{"formula": "low-density amorphous InGaZnO4 (4.75 g/cm³)", "case": "H atom (neighbours Ga at 1.59 Å (which has 3 O), In at 2.25 Å (4 O); nearest O at 2.66 and 2.77 Å) at an O vacancy holding one H (charge 0; as H on metal; the missing O was bonded to 2 In and 1 Ga; nearest metals Ga at 1.6 Å, In at 2.3 Å, In at 3.2 Å, Ga at 3.3 Å and In at 3.6 Å)", "xc": "DFT-r2SCAN", "remark": "not checked against measurements; a learned potential made the glass; this form is never the stable one in HSE06", "isotropic ¹H hyperfine coupling [MHz]": 7.1, "principal ¹H hyperfine value (smallest in size) [MHz]": 5.8, "principal ¹H hyperfine value (middle in size) [MHz]": 6.6, "principal ¹H hyperfine value (largest in size) [MHz]": 8.9}